Q: What does HSE06 give for the trigonal ordered Mg₀.₂₅Cd₀.₂₅Zn₀.₅Te (112̄0) surface in P3m1, No. 156 (4.4 Å slab)?
A: The calculated band gap is 3.41 eV.